DFT results

C19H16ClNO (P-1) / r2SCAN+rVV10 / volume per atom 9.5 Å3/atom
CaSrPI (R3m) / r2SCAN+rVV10 / volume per atom 31.6 Å3/atom